Computed values

DFT-r2SCAN run on calcium difluoride [Fm3̄m], vanadium-for-Ca substitution finished: distance from the V atom to its nearest neighbour, F (charge -1) = 2.08 Å, displacement of the V atom from the lattice site (charge -1) = 1.03 Å, distance from the V atom to its nearest neighbour, F (charge -3) = 2.13 Å, displacement of the V atom from the lattice site (charge -3) = 0.95 Å